First-principles data

At the TM level, the (11-20) surface of HfTaNb2C4 (R3m) (7.9 Å film) (remark: doubtful: it includes the strain energy of another functional's geometry) shows a surface energy γ of 3.66 J/m^2.

At the DFT (PBEsol) level, the (100) surface plane of Ag₅IrCa₆ (Cmmm, No. 65) (7.6 Å film) shows a surface energy γ of 0.69 J/m^2.

According to AM05, the (10-10) surface plane of SnInPd₄Ca₂ (P-3m1, No. 164) (11.8 Å film) (remark: doubtful: it includes the strain energy of another functional's geometry) has a surface energy γ of 1.25 J/m^2.

At the MACE-MPA-0 (machine-learned potential) level, the (110) surface of Ir2PtNiAl4 (P4mm) (4.2 Å film) shows a surface energy γ of 1.71 J/m^2.

At the HSE06 hybrid DFT level, the (100) surface plane of Al₂GaAs₃ (Cmc2₁, No. 36) (12.0 Å film) shows a surface energy γ of 0.74 J/m^2.

At the DFT (PBEsol) level, the (10-11) surface plane of In₂Li₃ (R-3m, No. 166) (7.8 Å film) shows a surface energy γ of 0.77 J/m^2.

According to DFT (PBEsol), the (001) surface plane of ZnSc₂N (Cmcm, No. 63) (6.6 Å film) has a surface energy γ of 1.51 J/m^2.

At the DFT (PBEsol) level, the (001) surface plane of Pd₂Te (I4/mmm, No. 139) (4.1 Å film) shows a surface energy γ of 1.44 J/m^2.

At the PET-OMAD-S (machine-learned potential) level, the (11-20) surface plane of SnInYBr₆ (P312, No. 149) (3.7 Å film) shows a surface energy γ of 0.19 J/m^2.

According to HSE06 hybrid DFT, the (100) surface plane of Au₈Cr (I4/mmm, No. 139) (8.6 Å film) (remark: doubtful: it includes the strain energy of another functional's geometry) has a surface energy γ of 1.04 J/m^2.

At the r2SCAN+rVV10 level, the (100) surface plane of PdFeP (P4/nmm, No. 129) (5.4 Å film) shows a surface energy γ of 1.62 J/m^2.

According to DFT (PBEsol), the (110) surface plane of ZnAgY₄ (P4/mmm, No. 123) (12.5 Å film) has a surface energy γ of 1.03 J/m^2.

At the HSE06 hybrid DFT level, the (101) surface plane of Zn₂La₃Sr (P4/mmm, No. 123) (14.5 Å film) (remark: doubtful: it includes the strain energy of another functional's geometry) shows a surface energy γ of 0.79 J/m^2.

According to PBEsol+D3(BJ), the (010) surface plane of Zn₄HgS₄Se (Imm2, No. 44) (7.8 Å film) (remark: doubtful: it includes the strain energy of another functional's geometry) has a surface energy γ of 0.77 J/m^2.

At the PBEsol+D3(BJ) level, the (100) surface plane of Cs₂SbOF₅ (I4mm, No. 107) (12.6 Å film) (remark: doubtful: it includes the strain energy of another functional's geometry) shows a surface energy γ of 0.25 J/m^2.

According to DFT (PBEsol), the (110) surface plane of Al₃CuCo₂ (P4/mmm, No. 123) (8.0 Å film) has a surface energy γ of 2.05 J/m^2.

At the r2SCAN meta-GGA level, the (110) surface plane of AlMoNbTi (P4mm, No. 99) (4.6 Å film) shows a surface energy γ of 2.25 J/m^2.

According to PET-OMAD-S (machine-learned potential), the (010) surface plane of Zn₂Hg₃Se₂Te₃ (Cm, No. 8) (4.3 Å film) has a surface energy γ of 0.17 J/m^2.

According to HSE06 hybrid DFT, the (110) surface plane of Al₂RhNb (P4/mmm, No. 123) (6.2 Å film) (remark: doubtful: it includes the strain energy of another functional's geometry) has a surface energy γ of 2.13 J/m^2.

At the vdW-DF3-opt2 level, the (101) surface plane of Rh₃Nb₂Mg (P4/mmm, No. 123) (11.2 Å film) (remark: doubtful: it includes the strain energy of another functional's geometry) shows a surface energy γ of 2.33 J/m^2.

According to HSE03, the (001) surface plane of Rh₅Sc₆Ge (Immm, No. 71) (20.5 Å film) (remark: doubtful: it includes the strain energy of another functional's geometry) has a surface energy γ of 1.63 J/m^2.

At the r2SCAN meta-GGA level, the (100) surface of BaCaCdSb2 (Cmc21) (7.1 Å film) shows a surface energy γ of 0.73 J/m^2.

According to PET-OMat-S (machine-learned potential), the (100) surface plane of Zn₄RuLa₂ (P4/nmm, No. 129) (10.6 Å film) has a surface energy γ of 0.91 J/m^2.

At the r2SCAN+SOC level, the (001) surface plane of AlRu₆Ti₅ (Immm, No. 71) (6.4 Å film) (remark: doubtful: it includes the strain energy of another functional's geometry) shows a surface energy γ of 2.95 J/m^2.

According to DFT (PBEsol), the (100) surface plane of AlPdCaSi₂ (I-4m2, No. 119) (4.1 Å film) has a surface energy γ of 1.25 J/m^2.

According to PET-MAD-S 1.6 (machine-learned potential), the (010) surface plane of Hf₃Sc₂YN₆ (C2/m, No. 12) (14.4 Å film) has a surface energy γ of 3.13 J/m^2.

At the r2SCAN meta-GGA level, the (110) surface plane of SnNb₂Ti (F-43m, No. 216) (7.0 Å film) shows a surface energy γ of 1.84 J/m^2.

At the AM05 level, the (101) surface plane of TaCaGe (P4/nmm, No. 129) (7.2 Å film) (remark: doubtful: it includes the strain energy of another functional's geometry) shows a surface energy γ of 1.83 J/m^2.

At the HSE06 hybrid DFT level, the (010) surface of KSr2RuO5 (Immm) (6.1 Å film) (remark: not the ground state; doubtful: it includes the strain energy of another functional's geometry) shows a surface energy γ of 0.84 J/m^2.

According to EAM (force field), the (110) surface of CuAl5 (Pmmm) (11.2 Å film) has a surface energy γ of 0.94 J/m^2.

At the DFT (PBEsol) level, the (100) surface of CuIn2PSe2 (I-4m2) (10.3 Å film) shows a surface energy γ of 0.56 J/m^2.

According to DFT-LDA, the (11-20) surface plane of Zn₂HgS₃ (P3m1, No. 156) (5.8 Å film) has a surface energy γ of 0.63 J/m^2.